Formula & System & Method & Remark & Length of the shortest palladium–palladium bond [angstrom] & Maximum Pd–Pd bond length [angstrom] & d(Pd–N_ads) [angstrom] & d(Pd–Ti_ads) [angstrom] \\
\hline
adsorbate-free Pd (111) facet & surface Pd atom (bonded to 9 Pd, and to N and Ti of the adsorbate; 0.2 Å above the adsorbate-free surface's top heavy atom; one of 2 alike) beside the adsorbed product of the step Ti(NMe2)4 → Ti(NMe2)3* + NMe2*, at a coverage of 0.95/nm² & r²SCAN+rVV10 & the product may have lower forms & 2.72 & 2.90 & 2.23 & 2.66 \\